Simulation summary

crystal & symmetry & case & experiment & method & remark & net moment [μB/atom] \\
\hline
orthorhombic MnCoF4 & Cmmm, #65 & - & - & r2SCANh & not the ground state & 1.3 \\
tetragonal Co2Pd & I4/mmm, #139 & (110) surface, 7.5 Å thick film & - & PBE & - & 1.4 \\
Fe2As & P4/nmm & (001) surface, 11.6 Å film & - & revPBE & - & 1.1 \\
tetragonal Ti2MnCo & P4/mmm, #123 & - & - & r2SCAN & - & 0.1 \\
cubic Heusler Mn3Ge & Fm-3m, #225 & - & Mn3Ge (D0_22, I4/mmm): saturation moment per atom = 0.23 μB (298 K, composition Mn3.4Ge) & PBEsol & doubtful & 0.3 \\
orthorhombic MnFe2 & Fmmm, #69 & - & - & PBE & - & 1.7 \\
CuCrSe2 & R3m & (11-20) surface, 7.3 Å film & - & LDA & - & 0.7 \\
awaruite (Ni3Fe) & - & (111) surface, 10.2 Å thick film & - & PBE & - & 1.3 \\
PtCoO2 & R-3m & (11-20) surface, 8.4 Å film & - & PBEsol & - & 0.1 \\
orthorhombic CeFeNiSi & Cmcm, #63 & (001) surface, 8.0 Å thick film & - & PBE & doubtful & 0.1 \\
CdI2-type ferrous chloride & - & atomically thin sheet, N = 3 layers & - & LDA & - & 1.3 \\
Fe2Co5 & - & film, in (100) orientation,, ~8 Å thick ({310} of the parent cubic lattice), outermost Fe replaced by Mn & - & r2SCAN & - & 2.3 \\
orthorhombic CrNiTe2 & Imm2, #44 & (010) surface, 5.7 Å thick film & - & PBE & - & 0.9 \\
rhombohedral SnMgTiTe4 & R3m, #160 & atomically thin sheet, layer number N = 1 & - & LDA & - & 0.1 \\
tetragonal chromium disulfide & I-42d, #122 & - & - & vdW-DF-cx & - & 0.7 \\
rhombohedral CoPt & R-3m, #166 & (11-20) surface, 9.3 Å thick film & - & LDA & - & 1.1 \\
spinel manganese ferrite & Fd-3m, #227 & - & saturation moment per atom = 0.643 μB (spinel) & PBE & not the ground state; doubtful & 1.6 \\
hexagonal CoAg & P-6m2, #187 & - & - & PBEsol & - & 0.9 \\
rhombohedral MgNiO2 & R-3m, #166 & (11-20) surface, 6.0 Å thick film & - & LDA & - & 0.5 \\
Heusler MnRh2Ge & - & (110) surface, 8.5 Å thick film & - & r2SCAN & - & 1.2 \\
TiNbO4 & - & film, in (100) orientation,, ~13 Å slab cut parallel to {110} of the tetragonal parent structure, with Se occupying the outermost O sites & - & PBEsol & - & 0.0 \\
NiFe & R-3m & (11-20) surface, 4.9 Å film & - & PBE & - & 1.7 \\
Heusler Ni2MnSn & Fm-3m, #225 & - & saturation moment per atom = 1.05 μB (L2_1 Heusler) & LDA & - & 0.9 \\
orthorhombic Fe3CoB2 & Fmm2, #42 & (110) surface, 3.6 Å thick film & - & r2SCAN & - & 1.5 \\
NiIBr & R3m & sheet, 1 layer & - & rev-vdW-DF2 & - & 0.7 \\
tetragonal BaCo2As2 & I4/mmm, #139 & (101) surface, 11.0 Å thick film & - & PBE & doubtful & 0.0 \\
tetragonal VAu4 & I4/m, #87 & (110) surface, 13.6 Å thick film & - & PBEsol & - & 0.4 \\
monoclinic PtNi3 & C2/c, #15 & (001) surface, 5.5 Å thick film & - & PBE & - & 0.7 \\
β-cobalt & - & (110) surface, 11.0 Å thick film & - & PBE & - & 1.7 \\
orthorhombic FePt2Ni & Pmmm, #47 & - & - & LDA & - & 0.9 \\
monoclinic Hf2VS6 & C2/m, #12 & atomically thin sheet, layer number N = 1 & - & PBE+D3(BJ) & - & 0.1 \\
orthorhombic Ti3Co2PdGe3 & Amm2, #38 & - & - & LDA & - & 0.0 \\